The recoil ejection of SiF3 from the surface of HF-treated Si(111) (starting termination of one H per top Si, uptake of 3.5 HF per nm²) (kick along the outward normal to the group SiF3 as a whole, which has 1 Si-Si bond to the surface and whose Si lies 0.93 Å below the highest atom, 1.15 nm² cell at 0 K, one trajectory after a recoil of 4.498 eV) was studied in r²SCAN molecular dynamics, where its largest displacement in the slab (as the SiF3 comes clear) equals 0.42 Å.
The recoil ejection of SiCl3 from the surface of Si0.5Ge0.5(100)-(2×1), with one H on each dimer atom, then modified (added HCl: 3.3 per nm²) (kick along the outward normal to the group SiCl3 as a whole, which has 1 Si-Ge bond to the surface and whose Si lies 1.19 Å below the highest atom, 1.22 nm² cell at 0 K, one trajectory after a recoil of 4.139 eV) was studied in r²SCAN molecular dynamics, where its largest displacement in the slab (as the SiCl3 comes clear) equals 1.25 Å.
The recoil ejection of SiF from the surface of α-cristobalite SiO2(101) surface with 4.9 F atoms per nm² (kick along the outward normal to the group SiF as a whole, which has 3 Si-O bonds to the surface and whose Si lies 1.45 Å below the highest atom, 1.63 nm² cell at 0 K, one trajectory after a recoil of 24.24 eV) was studied in r²SCAN molecular dynamics, where its largest displacement in the slab (as the SiF comes clear) equals 0.54 Å.
Within r²SCAN molecular dynamics, the recoil ejection of HfF from the surface of fluorinated monoclinic HfO2(001), with 7.6 bridging F per nm² (kick along the outward normal to the group HfF as a whole with ligands that it shared with its neighbours, which has 4 Hf-O, 1 Hf-F and 1 F-Hf bonds to the surface and whose Hf lies 1.13 Å below the highest atom, 1.06 nm² cell at 0 K, one trajectory after a recoil of 14.26 eV) (remark: may be off, as the trajectory didn't conserve energy well) is found to have a largest displacement in the slab (as the HfF2O comes clear) of 0.83 Å.